First-principles data

At the rev-vdW-DF2 level, an ordered monolayer of the silanetriol C8H20O3Si (O-H* + R-Si(OH)3 → O-Si(OH)2R* + H2O, R = octyl) on α-cristobalite SiO2(101) with 4.9 single silanols per nm² (4.9 molecules per nm², 2 per cell) (remark: not checked against measurements; the silanes aren't cross-linked) shows a grafting energy per molecule from the vapour onto the ungrafted surface (favourable when negative) of -1.26 eV and an area-normalized reaction energy with respect to the uncoated substrate and the vapor (negative values favorable) of -6.2 eV/nm².
At the optB88-vdW on rev-vdW-DF2 geometries level, an ordered monolayer of the amine C8H19N (R-NH2 → RNH2*, R = octyl) on pristine Mo(110) (3.58 molecules per nm², 1 per cell) (remark: not checked against measurements) shows a grafting energy per molecule from the vapour onto the ungrafted surface (favourable when negative) of -2.00 eV.
At the rev-vdW-DF2 level, an ordered monolayer of the phosphonic acid C11H25O3P (R-PO(OH)2 → RPO3H* + ½ H2, R = undecyl) on pristine Ru(0001) (3.17 molecules per nm², 1 per cell) (remark: not checked against measurements) shows a grafting energy per molecule from the vapour onto the ungrafted surface (favourable when negative) of -2.79 eV, an area-normalized reaction energy with respect to the uncoated substrate and the vapor (negative values favorable) of -8.8 eV/nm² and a work function Φ of the uncoated substrate of 5.34 eV.
According to r²SCAN+rVV10 on rev-vdW-DF2 geometries, an ordered monolayer of the sulfonic acid C6H6O3S (R-SO3H → RSO3* + H*, R = phenyl, H* on a surface anion) on clean monoclinic HfO$_2$($\bar{1}$11) (2.29 molecules per nm², 1 per cell) (remark: not checked against measurements) has a grafting energy per molecule from the vapour onto the ungrafted surface (favourable when negative) of -3.87 eV.
According to optB88-vdW on rev-vdW-DF2 geometries, an ordered monolayer of the thiol C6HF5S (R-SH → RS* + ½ H2, R = pentafluorophenyl) on pristine Au(111) (2.75 molecules per nm², 1 per cell) (remark: not checked against measurements; without the metal adatoms that real thiolates bind; without the herringbone reconstruction) has a grafting energy per molecule from the vapour onto the ungrafted surface (favourable when negative) of -0.89 eV.
According to optB88-vdW on rev-vdW-DF2 geometries, an ordered monolayer of the thiol C4H10S (R-SH → RS* + ½ H2, R = butyl) on bare Rh(111) (4.6 molecules per nm², 2 per cell) (remark: not checked against measurements) has a grafting energy per molecule from the vapour onto the ungrafted surface (favourable when negative) of -2.27 eV.
According to BEEF-vdW on rev-vdW-DF2 geometries, an ordered monolayer of the alcohol C4H10O (R-OH → RO* + ½ H2, R = butyl) on pristine W(110) (4.04 molecules per nm², 2 per cell) (remark: not checked against measurements) has a grafting energy per molecule from the vapour onto the ungrafted surface (favourable when negative) of -1.49 eV and a work function Φ of the uncoated substrate of 5.07 eV.
According to optB88-vdW on rev-vdW-DF2 geometries, an ordered monolayer of the carboxylic acid C19H38O2 (R-COOH → RCOO* + H*, R = octadecyl, H* on a surface anion) on bare α-Al2O3(0001) (3.41 molecules per nm², 2 per cell) (remark: not checked against measurements) has a grafting energy per molecule from the vapour onto the ungrafted surface (favourable when negative) of -4.51 eV.